{"compound": "HfSTe", "space_group": "P3m1", "system": "neutral V_Hf, 27-atom cell, from the pure elements", "method": "DFT (PBE)", "remark": "doubtful: it includes the strain energy of another functional's geometry", "formation energy [eV]": 4.26}
{"compound": "InAlS3", "space_group": "R-3", "system": "(10-10) surface, 7.3 Å film", "method": "HSE06@PBE", "electron affinity [eV]": 4.69}